First-principles data

orthorhombic Ca<sub>2</sub>Ga<sub>2</sub>In (Cmmm) | r2SCAN meta-GGA | imaginary dielectric function ε<sub>2</sub> (interband only) at 3 eV 12 | imaginary dielectric function ε<sub>2</sub> (interband only) at 5 eV 4.6
rhombohedral BPt<sub>6</sub>Sc<sub>2</sub> (R-3m) | r2SCAN meta-GGA | imaginary dielectric function ε<sub>2</sub> (interband only) at 3 eV 17 | imaginary dielectric function ε<sub>2</sub> (interband only) at 5 eV 9.3
Pd4Cu2Ag (R-3m) | r2SCAN meta-GGA | imaginary dielectric function ε<sub>2</sub> (interband only) at 0.5 eV 48 | imaginary dielectric function ε<sub>2</sub> (interband only) at 0.75 eV 35 | imaginary dielectric function ε<sub>2</sub> (interband only) at 1 eV 30 | imaginary dielectric function ε<sub>2</sub> (interband only) at 1.25 eV 25 | imaginary dielectric function ε<sub>2</sub> (interband only) at 1.5 eV 22 | imaginary dielectric function ε<sub>2</sub> (interband only) at 2 eV 17
tetragonal Ca<sub>2</sub>IrNZn (P4/mmm) | r2SCAN meta-GGA | imaginary dielectric function ε<sub>2</sub> (interband only) at 0.5 eV 55 | imaginary dielectric function ε<sub>2</sub> (interband only) at 0.75 eV 48 | imaginary dielectric function ε<sub>2</sub> (interband only) at 1 eV 26 | imaginary dielectric function ε<sub>2</sub> (interband only) at 1.25 eV 23 | imaginary dielectric function ε<sub>2</sub> (interband only) at 1.5 eV 19 | imaginary dielectric function ε<sub>2</sub> (interband only) at 2 eV 11
VRu3Si (Cmcm) | r2SCAN meta-GGA | imaginary dielectric function ε<sub>2</sub> (interband only) at 3 eV 28 | imaginary dielectric function ε<sub>2</sub> (interband only) at 5 eV 11
orthorhombic Cu<sub>5</sub>P<sub>3</sub>Sr (Cmcm) | r2SCAN meta-GGA | imaginary dielectric function ε<sub>2</sub> (interband only) at 0.5 eV 32 | imaginary dielectric function ε<sub>2</sub> (interband only) at 0.75 eV 34 | imaginary dielectric function ε<sub>2</sub> (interband only) at 1 eV 20 | imaginary dielectric function ε<sub>2</sub> (interband only) at 1.25 eV 12 | imaginary dielectric function ε<sub>2</sub> (interband only) at 1.5 eV 8.6 | imaginary dielectric function ε<sub>2</sub> (interband only) at 2 eV 9.4
tetragonal Bi<sub>2</sub>Nb (I4/mcm) | r2SCAN+rVV10 | imaginary dielectric function ε<sub>2</sub> (interband only) at 3 eV 26 | imaginary dielectric function ε<sub>2</sub> (interband only) at 5 eV 10
orthorhombic BiCSc<sub>4</sub>Sn (Cmcm) | r2SCAN meta-GGA | imaginary dielectric function ε<sub>2</sub> (interband only) at 0.5 eV 18 | imaginary dielectric function ε<sub>2</sub> (interband only) at 0.75 eV 18 | imaginary dielectric function ε<sub>2</sub> (interband only) at 1 eV 20 | imaginary dielectric function ε<sub>2</sub> (interband only) at 1.25 eV 16 | imaginary dielectric function ε<sub>2</sub> (interband only) at 1.5 eV 13 | imaginary dielectric function ε<sub>2</sub> (interband only) at 2 eV 17
La6ZnAl5 (Cmmm) | r2SCAN meta-GGA | imaginary dielectric function ε<sub>2</sub> (interband only) at 3 eV 9.9 | imaginary dielectric function ε<sub>2</sub> (interband only) at 5 eV 4.6
tetragonal GaSi<sub>7</sub>Ti<sub>4</sub> (I-4m2) | r2SCAN meta-GGA | imaginary dielectric function ε<sub>2</sub> (interband only) at 3 eV 21 | imaginary dielectric function ε<sub>2</sub> (interband only) at 5 eV 15
cubic CuFe<sub>3</sub>O<sub>12</sub>Sr<sub>4</sub> (Im-3m) | r2SCAN+U | imaginary dielectric function ε<sub>2</sub> (interband only) at 3 eV 8.8 | imaginary dielectric function ε<sub>2</sub> (interband only) at 5 eV 1.7
tetragonal GaIrMnV (I-4m2) | r2SCAN meta-GGA | imaginary dielectric function ε<sub>2</sub> (interband only) at 0.5 eV 48 | imaginary dielectric function ε<sub>2</sub> (interband only) at 0.75 eV 51 | imaginary dielectric function ε<sub>2</sub> (interband only) at 1 eV 38 | imaginary dielectric function ε<sub>2</sub> (interband only) at 1.25 eV 34 | imaginary dielectric function ε<sub>2</sub> (interband only) at 1.5 eV 28 | imaginary dielectric function ε<sub>2</sub> (interband only) at 2 eV 22
monoclinic CaGe<sub>2</sub>Pt<sub>2</sub> (C2/m) | r2SCAN meta-GGA | imaginary dielectric function ε<sub>2</sub> (interband only) at 0.5 eV 31 | imaginary dielectric function ε<sub>2</sub> (interband only) at 0.75 eV 24 | imaginary dielectric function ε<sub>2</sub> (interband only) at 1 eV 22 | imaginary dielectric function ε<sub>2</sub> (interband only) at 1.25 eV 15 | imaginary dielectric function ε<sub>2</sub> (interband only) at 1.5 eV 14 | imaginary dielectric function ε<sub>2</sub> (interband only) at 2 eV 12
hexagonal Cu<sub>2</sub>Y (P6/mmm) | r2SCAN meta-GGA | imaginary dielectric function ε<sub>2</sub> (interband only) at 0.5 eV 82 | imaginary dielectric function ε<sub>2</sub> (interband only) at 0.75 eV 61 | imaginary dielectric function ε<sub>2</sub> (interband only) at 1 eV 41 | imaginary dielectric function ε<sub>2</sub> (interband only) at 1.25 eV 28 | imaginary dielectric function ε<sub>2</sub> (interband only) at 1.5 eV 19 | imaginary dielectric function ε<sub>2</sub> (interband only) at 2 eV 7.2
tetragonal FeHoSi (P4/nmm) | r2SCAN meta-GGA | imaginary dielectric function ε<sub>2</sub> (interband only) at 3 eV 10 | imaginary dielectric function ε<sub>2</sub> (interband only) at 5 eV 8.1
TiWB3 (Cmcm) | r2SCAN meta-GGA | imaginary dielectric function ε<sub>2</sub> (interband only) at 0.5 eV 56 | imaginary dielectric function ε<sub>2</sub> (interband only) at 0.75 eV 54 | imaginary dielectric function ε<sub>2</sub> (interband only) at 1 eV 44 | imaginary dielectric function ε<sub>2</sub> (interband only) at 1.25 eV 36 | imaginary dielectric function ε<sub>2</sub> (interband only) at 1.5 eV 27 | imaginary dielectric function ε<sub>2</sub> (interband only) at 2 eV 21